Ga(NH3)H3 [P-3] | r²SCAN | electric field gradient Vzz at the Ga site: 16.21 10²¹ V/m² | ηQ(Ga): 0.00 | ν_NQR(⁶⁹Ga): 33.51 MHz | ⁶⁹Ga quadrupolar coupling constant CQ: 67.01 MHz
GaNH2 [P3m1, no. 156] | r²SCAN | electric field gradient Vzz at the Ga site: -5.63 10²¹ V/m² | ηQ(Ga): 0.00 | ν_NQR(⁶⁹Ga): 11.65 MHz | ⁶⁹Ga quadrupolar coupling constant CQ: 23.29 MHz